At the DFT-HSE06 level, erbium at the tungsten position in 2H-WS2 [No. 194] (remark: a charge may not be stable; not checked against measurements; 4f levels left out) shows a transition level ε(2-/3-) measured from the VBM of 1.58 eV and a transition level ε(2-/3-) measured down from the CBM of 0.01 eV.
According to DFT-r2SCAN, substitutional mercury in cubic diamond (C) (energetically preferred configuration in each charge state) (remark: the spin is unsure) has a transition level ε(+/0) measured from the VBM of 1.31 eV, a pressure dependence of the (+1/0) level above EV, d(ET − EV)/dP of 2 meV/GPa and a ∂(E_CBM − ε(+1/0))/∂P of 3 meV/GPa.
At the DFT-HSE06 level, platinum at the tungsten position in 2H-WSe2 [No. 194] (remark: spin-orbit coupling matters here, and is left out; less sure for a partly filled d or f shell) shows an acceptor ionization energy (0/-) of 0.75 eV and a transition level ε(0/-) measured down from the CBM of 0.76 eV.
At the DD-r2SCAN level, bromine at the oxygen position in baddeleyite-type HfO2 (O site type: 3 × Hf at mean 2.08 Å, spin polarization 0 μB at q = +1 and 1 μB at q = 0) shows a transition level ε(+/0) measured from the VBM of 5.74 eV and a donor ionization energy (+/0) of 0.84 eV.
At the DD-RSH-CAM level, nitrogen at an interstitial site in ZrO2 [No. 29] (remark: a lower state may be missing; this method missed its lab check) shows a transition level ε(3+/+) measured from the VBM of 2.32 eV, a transition level ε(3+/+) measured down from the CBM of 4.14 eV, a transition level ε(+/0) measured from the VBM of 2.84 eV, a donor ionization energy (+/0) of 3.62 eV, an acceptor ionization energy (0/-) of 3.58 eV and a transition level ε(0/-) measured down from the CBM of 2.89 eV.
At the DFT-HSE06 level, a nitrogen–tin defect pair (N_O–Sn_Ga) in ZnGaInO4 [No. 10] (cations ordered, energetically most favourable configuration at each charge) (remark: its two charges lie on unlike sites or axes; not checked against measurements) shows a transition level ε(+/0) measured from the VBM of 1.34 eV, a pressure dependence of the (+1/0) level above EV, d(ET − EV)/dP of -15 meV/GPa and a ∂(E_CBM − ε(+1/0))/∂P of 38 meV/GPa.
At the DFT-HSE06 level, antimony at the yttrium position in C-type Y2O3 (Wyckoff 8a site, 6-fold coordinated by O, mean neighbour distance 2.28 Å) (remark: the host's gap may be too narrow) shows a transition level ε(2+/0) measured from the VBM of 3.13 eV, a transition level ε(2+/0) measured down from the CBM of 2.52 eV, a transition level ε(0/2-) measured from the VBM of 4.60 eV and a transition level ε(0/2-) measured down from the CBM of 1.06 eV.
At the r2SCAN with HSE06 band edges level, gadolinium at the silicon position in 4H-SiC (Wyckoff 2a site, 4-fold coordinated by C, mean neighbour distance 1.88 Å) (remark: the host's gap may be too narrow; this method missed its lab check; 4f levels left out) shows a transition level ε(+/0) measured from the VBM of 0.51 eV, a donor ionization energy (+/0) of 2.62 eV, an acceptor ionization energy (0/-) of 1.00 eV and a transition level ε(0/-) measured down from the CBM of 2.14 eV.
According to r2SCAN+rVV10+SOC, C_S in free-standing monolayer 1T-ZrS2 (remark: the same atoms are lower as another defect; one charge is never the lowest in HSE06 (negative U); such values missed their lab check) has a transition level ε(+/0) measured from the VBM of 0.57 eV, a donor ionization energy (+/0) of 0.93 eV, an ε(+1/0) vs. vacuum of -6.19 eV, an acceptor ionization energy (0/-) of 1.05 eV, a transition level ε(0/-) measured down from the CBM of 0.45 eV and an ε(0/-1) vs. vacuum of -5.71 eV.
According to DFT-HSE06, tungsten at an interstitial site in cubic BP (remark: a lower state may be missing; spin-orbit coupling matters here, and is left out; less sure for a partly filled d or f shell; a charge may not be stable; this method missed its lab check) has a transition level ε(2+/+) measured from the VBM of 0.25 eV and a transition level ε(2+/+) measured down from the CBM of 1.71 eV.
At the DFT-HSE06 level, antimony atom replacing sulfur in a free-standing 2H-MoS2 monolayer (remark: a charge is only barely stable; such values missed their lab check) shows a transition level ε(+/0) measured from the VBM of 0.03 eV, a donor ionization energy (+/0) of 2.20 eV and an ε(+1/0) vs. vacuum of -6.35 eV.
According to DD-RSH-CAM + a hydrogenic model with r2SCAN's band mass, zirconium at the indium position in bixbyite In2O3 (Wyckoff position 24d, coordinated by 6 O at an average distance of 2.19 Å) (remark: less sure for a partly filled d or f shell; the host's gap may be too wide; this method missed its lab check) has a transition level ε(+/0) measured from the VBM of 3.65 eV and a donor ionization energy (+/0) of 0.03 eV.